First-principles data

Calculations on Ga on Zr's site next to La on Zr's site in monoclinic ZrO2 (space group P21/c) (charge -1, spin 1/2, about C1 symmetry, nucleus: Zr with 7 O at 2.07 to 2.22 Å, 2.18 Å from the atom with the most spin) with HSE06 (remark: this charge is never the stable one) yield a quadrupolar coupling constant of ⁹¹Zr of -19.9 MHz, a nuclear quadrupole coupling asymmetry η of 0.70, a spin density integrated over the atom's Voronoi cell of -0.006 electrons, a PAW-sphere s spin population of the atom of -0.001 electrons and a N$_d$↑ − N$_d$↓ in the atom's PAW sphere of -0.004 electrons.
Calculations on C_O with added H near the a-HfO$_2$/a-In$_3$GaZn$_2$O$_8$ interface (6.4 Å from interface 2 on the amorphous In$_3$GaZn$_2$O$_8$ side) with HISS (remark: one site in one model; includes a wider rearrangement of the stack; the passivant doesn't stay bonded at the defect; not checked against measurements) yield a passivation reaction energy referenced to H$_2$ molecules, with the Fermi level at mid-gap of amorphous In$_3$GaZn$_2$O$_8$ (negative = exothermic) of -2.34 eV.
With PBEsol on HSE06 geometries, we obtain for a defect pair of the Na interstitial and substitutional Au in silicon (charge -1, spin 1/2, about C1 symmetry, nucleus: Si with 4 Si at 2.36 to 2.37 Å, 3.84 Å from the atom with the most spin) (remark: the isotropic part lacks core polarization) a ²⁹Si Fermi contact term of -26.9 MHz and an anisotropic part b of the silicon-29 hyperfine interaction (where A∥ = a + 2b) of -3.90 MHz.
With r2SCAN-D4//rev-vdW-DF2, we obtain for solid Ti(C13H21)(C7H7) (C13H21 has SMILES CC(C)(C)c1cc[c-](C(C)(C)C)c1, C7H7 has SMILES C1=CC=C[CH-]C=C1) (molecular crystal, space group P21/c, Z = 4 in the primitive cell, hypothetical structure based on the Zr analogue) (remark: the same calculation in rev-vdW-DF2 missed its lab check on differences between like compounds) an electronic sublimation energy (no vibrational corrections) of 105.9 kJ mol⁻¹, a subl. enthalpy (298 K, ΔE$_{static}$ − 2RT approximation) of 100.9 kJ mol⁻¹ and a D4 London dispersion contribution to the sublimation energy (no vibrations) of 73.1 kJ mol⁻¹.